DFT results

[r²SCAN+rVV10] (2×1)-reconstructed Si(100) with each dimer capped by one NH₂ and one H (NH₂ groups all on the same side of the row), reaction Ru(tmm)(CO)3 → Ru(tmm)(CO)2* + CO (Ru(tmm)(CO)3 = tricarbonyl(trimethylenemethane)ruthenium), 1.18 nm² cell: d(Ru–N) of the new bond in the product = 2.24 Å